Simulation summary

tetragonal Cu₂HgSiTe₄ (001) deposited on orthorhombic Sc₂S₃ (001)
functional: r2SCAN+rVV10
work of separation per unit area: 0.48 J/m²
closest atomic contact across the interface: 2.23 Å
interfacial dipole: -0.15 eV

monoclinic Nb₆C₅ (11-1) deposited on cubic SrS (100)
functional: r2SCAN+rVV10
remark: this method failed a lab check: work of separation
work of separation per unit area: 1.13 J/m²